Computed values

Ni₂CoRuSi₈ in P4mm, No. 99 was studied in MACE-MPA-0 (machine-learned potential), where its cell volume per atom equals 13.7 Å³/atom.